According to r²SCAN, a (010) film of BiNa2Fr (slab thickness of about 8 Å, indexed in the ordered cell, Na atoms nearest the surface replaced with Li) has an electron affinity of 2.51 eV. At the r²SCAN level, a sheet of kaolinite (H4Al2Si2O9) (2 ML) (remark: doubtful) shows an electron affinity of 6.09 eV. According to r²SCAN, the ZnHg3CdTe5 (11-20) surface [R3m, No. 160] (6.8 Å thick) has an electron affinity of 3.92 eV. According to r²SCAN, a (11-20) film of RhKF6 (t ≈ 8 Å, outermost F atoms replaced with Br) has an electron affinity of 5.76 eV. According to PBEsol+D3, the BiTeS (010) surface [C2/m, No. 12] (4.3 Å thick) has an electron affinity of 4.18 eV. At the r2SCAN+rVV10 level, a sheet of Ge2ZrF8 [C2/m, No. 12] (3 ML) shows an electron affinity of 2.53 eV. At the TASK level, a sheet of Bi2Sb2S3Te3 [Pm, No. 6] (2 ML) (remark: doubtful) shows an electron affinity of 4.09 eV. At the HSE06+D3 level, a sheet of InScS3 [P21/m, No. 11] (2 ML) shows an electron affinity of 4.11 eV. At the r²SCAN level, the (10-11) surface of In2Te3 [R-3c] (9.2 Å film) shows an electron affinity of 4.92 eV. In the lab, ZnTe (F-43m) shows an electron affinity of 3.5 eV (approximate value). At the vdW-DF2 level, the zinc telluride (100) surface [P42/mnm, No. 136] (18.5 Å thick) shows an electron affinity of 4.27 eV. At the r²SCAN level, the HgAg2GeSe3Te (010) surface [Cm, No. 8] (4.2 Å thick) shows an electron affinity of 3.95 eV. At the GGA-PBEsol level, the WGaInO6 (100) surface [P-421m, No. 113] (4.7 Å thick) shows an electron affinity of 5.38 eV. At the DFT-LDA level, the (100) surface of GeSi5 [Pmn21] (7.7 Å film, hydrogen-capped) shows an electron affinity of 3.68 eV. According to DFT-LDA, a sheet of Nb3SBr7 [P3m1, No. 156] (3 ML) (remark: doubtful) has an electron affinity of 6.09 eV. At the HSE level, the Ba2GeO2Te2 (010) surface [P21/m, No. 11] (12.8 Å thick) shows an electron affinity of 3.34 eV. At the mBEEF level, the strontium selenate (001) surface [P21/c, No. 14] (3.5 Å thick) shows an electron affinity of 2.89 eV. According to HSE, the PdKCsH4 (100) surface [I-4m2, No. 119] (12.1 Å thick) has an electron affinity of 1.44 eV. At the GGA-PBEsol level, the (100) surface of CaTiN2 [Pmmn] (9.0 Å film) shows an electron affinity of 2.42 eV. According to r²SCAN, the IrCaO4 (010) surface [P21/c, No. 14] (5.1 Å thick) has an electron affinity of 5.28 eV. According to r²SCAN, the (100) surface of MgCd4Se5 [I-4] (9.6 Å film) has an electron affinity of 4.60 eV. According to rVV10, a sheet of PdGeSe4 [P2/m, No. 10] (1-layer) has an electron affinity of 5.30 eV. According to vdW-DF2, the magnesium carbodiimide (110) surface [I-42d, No. 122] (6.3 Å thick) has an electron affinity of 2.31 eV. At the HISS level, the AlVO3 (100) surface [P21/m, No. 11] (19.6 Å thick) (remark: not the ground state) shows an electron affinity of 3.44 eV. According to r2SCAN+D3(BJ), the zinc carbodiimide (110) surface [I-42d, No. 122] (15.5 Å thick) has an electron affinity of 2.86 eV. According to HISS, the Zn4BeS5 (11-20) surface [R3m, No. 160] (5.6 Å thick) has an electron affinity of 3.20 eV. At the rVV10 level, a sheet of copper metagermanate [C2/m, No. 12] (2 ML) (remark: not the ground state) shows an electron affinity of 6.29 eV. According to BLYP+D3, the CdK2SbH (010) surface [P21/m, No. 11] (9.6 Å thick) has an electron affinity of 1.26 eV. At the r²SCAN level, a sheet of ZrBrCl shows an electron affinity of 4.00 eV. At the PBEsol+D3(BJ) level, a sheet of Ca2SCl2 [R-3m, No. 166] (2 ML) shows an electron affinity of 3.44 eV. According to r²SCAN, the MoLu2O6 (101) surface [I-42m, No. 121] (15.4 Å thick) has an electron affinity of 3.32 eV. According to HSEsol+SOC, the LaBrI2 (001) surface [P21/m, No. 11] (15.0 Å thick) has an electron affinity of 3.54 eV. According to r²SCAN, the K2S2O5 (010) surface [P21/m, No. 11] (9.2 Å thick) has an electron affinity of 2.33 eV.